DFT results

formula & space group & method & result & expt. \\
\hline
Ti4GaC3 MAX phase & - & r2SCAN & theoretical density 5.18 g/cc; decomposition energy ΔEd (compound minus competing phases) -3 meV atom⁻¹; cohesive energy 6.49 eV/atom; total density of states (TDOS) at EF 0.22 per eV per atom & - \\
gamma-CuI & No. 216 & r2SCAN+rVV10 & theoretical density 5.91 g/cc; decomposition energy ΔEd (compound minus competing phases) 26 meV atom⁻¹; cohesive energy 2.96 eV/atom & density 5.63 g/cm³ (298 K), cohesive energy 2.65 eV per atom \\
Zr2GaAl2Sn intermetallic & No. 51 & r2SCAN & theoretical density 6.02 g/cc; decomposition energy ΔEd (compound minus competing phases) 139 meV atom⁻¹; cohesive energy 4.54 eV/atom; total density of states (TDOS) at EF 0.45 per eV per atom & - \\
CsLiWO4 (cesium lithium tungsten oxide) & No. 216 & rev-vdW-DF2 & theoretical density 4.23 g/cc; decomposition energy ΔEd (compound minus competing phases) 12 meV atom⁻¹ & - \\
CsKTl2Cl4 (cesium potassium thallium chloride) & No. 107 & r2SCAN & theoretical density 4.84 g/cc; decomposition energy ΔEd (compound minus competing phases) 33 meV atom⁻¹; cohesive energy 3.04 eV/atom & - \\
CaPdSi3 & I4mm & r2SCAN & theoretical density 4.36 g/cc; cohesive energy 4.56 eV/atom; total density of states (TDOS) at EF 0.301 per eV per atom & - \\
tetragonal TaO(PO4) & - & r2SCAN+rVV10 & theoretical density 5.95 g/cc; cohesive energy 6.56 eV/atom & - \\
Ti2CuCd intermetallic & No. 99 & PBEsol & theoretical density 7.03 g/cc; total density of states (TDOS) at EF 0.40 per eV per atom & - \\
Cs2Cu(SH)S & No. 11 & r2SCAN+rVV10 & theoretical density 3.73 g/cc; decomposition energy ΔEd (compound minus competing phases) 24 meV atom⁻¹; cohesive energy 3.27 eV/atom & - \\
Ag3VS4 (silver vanadium sulfide) & No. 121 & r2SCAN & theoretical density 4.71 g/cc; decomposition energy ΔEd (compound minus competing phases) 11 meV atom⁻¹; cohesive energy 3.62 eV/atom & - \\
Tm2BC2 & I4/mmm & r2SCAN & theoretical density 9.08 g/cc; decomposition energy ΔEd (compound minus competing phases) 6 meV atom⁻¹; total density of states (TDOS) at EF 0.38 per eV per atom & - \\
BeTe (beryllium telluride) & No. 216 & r2SCAN+rVV10 & theoretical density 5.06 g/cc; decomposition energy ΔEd (compound minus competing phases) -461 meV atom⁻¹; cohesive energy 3.66 eV/atom & density 5.1 g/cm³ (zincblende), cohesive energy 661 kJ/mol (heats of formation) \\
hexagonal SrCoO3 & - & r2SCAN+U & theoretical density 5.43 g/cc & SrCoO3 (perovskite, Pm-3m): density 5.605 g/cm³ (from unit-cell volume) \\
AcIr2P (actinium iridium phosphide) & No. 180 & PBE & theoretical density 13.44 g/cc; decomposition energy ΔEd (compound minus competing phases) -93 meV atom⁻¹; cohesive energy 6.36 eV/atom; total density of states (TDOS) at EF 0.26 per eV per atom & - \\
KRh2As2 & I4/mmm & PBE & theoretical density 5.97 g/cc; cohesive energy 4.26 eV/atom; total density of states (TDOS) at EF 0.33 per eV per atom & - \\
Mg5Ni3Si4 (magnesium nickel silicide) & No. 6 & LDA & theoretical density 3.86 g/cc; total density of states (TDOS) at EF 0.38 per eV per atom & - \\
TaVO5 (tantalum vanadium oxide) & No. 129 & PBEsol & theoretical density 5.63 g/cc & - \\
LiGaCl4 (lithium gallium chloride) & No. 14 & r2SCAN & theoretical density 2.44 g/cc; decomposition energy ΔEd (compound minus competing phases) -43 meV atom⁻¹; cohesive energy 3.21 eV/atom & - \\
W2O2Se5 & No. 15 & r2SCAN+rVV10 & theoretical density 6.57 g/cc; decomposition energy ΔEd (compound minus competing phases) 268 meV atom⁻¹; cohesive energy 4.70 eV/atom & - \\
BaFeO3 (barium iron oxide) & No. 160 & r2SCAN+U & theoretical density 6.08 g/cc & BaFeO3 (perovskite type): density 6.303 g/cm³ (X-ray cell volume) \\
ZnGa2Br4 (zinc gallium bromide) & No. 70 & r2SCAN+D4 & theoretical density 3.67 g/cc; decomposition energy ΔEd (compound minus competing phases) 116 meV atom⁻¹ & - \\
Tl3ZnF5 & P1 & r2SCAN & theoretical density 7.60 g/cc; cohesive energy 3.45 eV/atom & - \\
Y2Te2S & Immm & r2SCAN+rVV10 & theoretical density 4.99 g/cc; decomposition energy ΔEd (compound minus competing phases) 70 meV atom⁻¹; cohesive energy 5.20 eV/atom & - \\
Y4N2Te3 & No. 12 & r2SCAN & theoretical density 5.36 g/cc; cohesive energy 5.44 eV/atom & - \\